a 6-atom Mn cluster on Si(111), with one CH3 on each top Si atom, lowest heaped or upright form by r2SCAN+rVV10 (remark: may include a change of the surface itself; its magnetic state differs between methods) → minimum intra-cluster Mn-Mn bond length 2.55 Å, shortest bond length to surface H 2.30 Å, cluster net charge from Bader analysis 0.11 e, net spin magnetization of the cluster by Hirshfeld partitioning 12.0 Bohr magnetons, energy to detach the cluster from the support with its shape held frozen (positive if bound) 0.77 eV
a 4-atom Mn cluster on bare ZrN(100), lowest heaped or upright form by r2SCAN+rVV10 → minimum intra-cluster Mn-Mn bond length 2.59 Å, shortest bond length to surface N 2.00 Å, cluster net charge from Bader analysis -0.22 e, net spin magnetization of the cluster by Hirshfeld partitioning 8.3 Bohr magnetons, energy to detach the cluster from the support with its shape held frozen (positive if bound) 6.87 eV